ZnSe (P4/nmm), no spin; r2SCAN+rVV10; computed band gap 2.09 eV [lab value: ZnSe (F-43m): band gap 2.6 eV (300 K)]
O5 Si2 Ti1 (P1); r²SCAN; formation energy -2.91 eV per atom
In3 O3 Y1 (P6/mmm); r²SCAN; computed band gap 0.00 eV
ordered Ba₂LaHf₀.₅Ti₂.₅H₃O₆ (P3̄m1); r²SCAN; formation energy -2.49 eV per atom
Al2B (R-3m); r²SCAN; formation energy 0.03 eV per atom
Sb2 Si1 Te5 (R3̄m); r2SCAN+rVV10; formation energy -0.02 eV per atom
Bi2 Ca2 O2 Se3 (C2/m); r²SCAN; formation energy -1.65 eV per atom
P1 Ru1 S3 (C2/m); r2SCAN+rVV10; formation energy -0.34 eV per atom